Computed values

With SG4, we obtain for NaLi$_2$P in #160 (remark: doubtful) a hole mass (harmonic mean over directions) of 0.344 m_e.
With r2SCAN-L, we obtain for ordered Ga$_{0.6}$Al$_{0.4}$As$_{0.2}$Sb$_{0.8}$ in #44 a hole mass (harmonic mean over directions) of 0.111 m_e.
With PBEsol, we obtain for GaAlBP$_3$ in #20 a hole mass (harmonic mean over directions) of 0.375 m_e, a shear modulus (Hill average) of 67.61 GPa, a Young's modulus (Hill average) of 166.9 GPa, a Poisson's ratio (Hill average) of 0.235 and a Vickers hardness (empirical estimate) of 10.21 GPa.
With HLE16, we obtain for CsKAuSb in #11 a hole mass (harmonic mean over directions) of 1.794 m_e.
Calculations on CuAl$_2$Se$_3$Br in #8 with PBEsol (remark: doubtful) yield a hole mass (harmonic mean over directions) of 0.829 m_e.
With PBEsol, we obtain for CsNaMgO2 in C2/c (remark: doubtful) a hole mass (harmonic mean over directions) of 3.238 m_e.
Calculations on PdO$_2$ in #164 with SCAN+rVV10 yield a hole mass (harmonic mean over directions) of 3.053 m_e.
Calculations on In3GaAl2N6 in P3m1 with AM05 yield a hole mass (harmonic mean over directions) of 0.405 m_e.